DFT (r2SCAN) gives a Ga atom (neighbours O at 1.85, 1.86, 1.90 and 2.21 Å; H at 1.67 Å; nearest metal Ga at 2.94 Å; 1.67 Å from the defect) at an O vacancy holding two H (charge 0; as two H on metals; the missing O was bonded to 3 Ga; nearest metals Ga at 1.9 Å, Ga at 1.9 Å, Ga at 2.1 Å, Ga at 3.1 Å and Ga at 3.6 Å) in amorphous In-Ga-O with In:Ga = 1:5 (remark: such values missed their lab check; a learned potential made the glass) a quadrupole coupling C_Q of ⁷¹Ga of 14.7 MHz and a field-gradient asymmetry η of 0.79.